Simulation summary

crystal & system & theory & remark & electric quadrupole interaction constant C_Q(⁶⁷Zn) [MHz] & asymmetry η$_{Q}$ of the quadrupole coupling tensor \\
\hline
amorphous Ga-Zn-O with Ga:Zn = 1:2 & Zn atom (bonded to 5 O at 1.94 to 2.15 Å), quenched, defect-free, sample ID 2 & r2SCAN & such values missed their lab check; a learned potential made the glass & -15.7 & 0.55 \\